Calculated properties

r2SCAN predicts that ZnO (P63mc) (wurtzite, [0001] tension under constant 2 GPa hydrostatic tensile stress, other stress components relaxed, stress and strain relative to the hydrostatic state) has an enthalpy per atom at 15% tensile strain relative to zero strain of 139.1 meV/atom, an enthalpy per atom at 15.6% tensile strain relative to zero strain of 149.7 meV/atom, an enthalpy per atom at 16.2% tensile strain relative to zero strain of 160.8 meV/atom and an enthalpy per atom at 17.5% tensile strain relative to zero strain of 179.1 meV/atom.